DFT results

## SnCd2Se2Te (space group P3m1, no. 156)
DFT (PBEsol) results
electronic density of states near the Fermi level (within about 0.2 eV): 0.146 states/eV per atom

## SnSi3O8 (space group P2/m, no. 10)
DFT (PBE) results
formation energy: -2.23 eV atom⁻¹

## YSc2InN4 (space group I-4m2), (100) surface, 6.9 Å film
RPBE results
remark: doubtful: it includes the strain energy of another functional's geometry
specific surface energy: 0.80 J/m^2

## MgCoF4 (space group Cmmm, no. 65)
CHGNet 0.3.0 (machine-learned potential) results
lowest zone-center optical phonon frequency (negative if imaginary): 70.95 cm^-1

## SnSiO4 (space group Cmmm), (010) surface, 6.4 Å film
PBE0@PBE results
conduction band minimum below the vacuum level: 4.92 eV

## HfTi2N3 (space group P-3m1, no. 164), neutral vacancy on the Ti sublattice, vs. pure elements, 24 atoms/cell
PET-OMat-S (machine-learned potential) results
E_f: 3.03 eV

## Hf2ZrSe6 (space group C2/m, no. 12), free-standing 2D crystal, layer count 2
PBE+D3(BJ) results
cleavage energy Ecl: 0.45 J/m^2

## anti-CdCl2-type Cs2O, (11-20)-oriented surface, thickness t = 10.3 Å
DFT (PBE) results
E_vac − E_VBM: 2.22 eV